compound	case	theory	remark	C_Q(⁶⁷Zn) [MHz]
a-InGaZnO$_{4}$ cooled at a rate of 3 × 10¹² K/s	Zn atom (bonded to 4 O; 3.54 Å from the defect) at interstitial H (charge +1; as a hydroxyl; nearest metals Ga at 2.3 Å, In at 2.5 Å, In at 2.8 Å, In at 3.1 Å and Zn at 3.2 Å)	LAK on r²SCAN geometries	such values missed their lab check; a learned potential made the glass	-16.6
amorphous InGaZnO_x (In/Ga/Zn molar ratio 1/2/1)	Zn atom (bonded to 5 O at 1.92 to 2.32 Å), defect-free, quenched sample 2	HSE06 on r²SCAN geometries	such values missed their lab check; a learned potential made the glass	28.7
amorphous InGaZnO_x (In/Ga/Zn molar ratio 1/1/4)	Zn atom (bonded to 6 O; to 4 O without the defect; 2.66 Å from the defect) at interstitial H (charge -1; as a hydroxyl; nearest metals Zn at 2.2 Å, Zn at 2.7 Å, In at 2.7 Å, Zn at 2.7 Å and Zn at 2.8 Å)	LAK on r²SCAN geometries	such values missed their lab check; a learned potential made the glass; it may ionize in a larger cell; metals trap two of the electrons, and in HSE06 such forms are almost never as stable as charge +1; the sign means little, as η is near 1	24.0
amorphous In-Zn oxide (In:Zn = 1:3)	Zn atom (bonded to 4 O; to 5 O without the defect; 3.30 Å from the defect) at interstitial H (charge -1; as a hydroxyl; nearest metals Zn at 2.4 Å, Zn at 2.5 Å, Zn at 2.6 Å, Zn at 2.6 Å and Zn at 2.7 Å)	LAK on r²SCAN geometries	such values missed their lab check; a learned potential made the glass; it may ionize in a larger cell; metals trap two of the electrons, and in HSE06 such forms are almost never as stable as charge +1; the sign means little, as η is near 1	10.9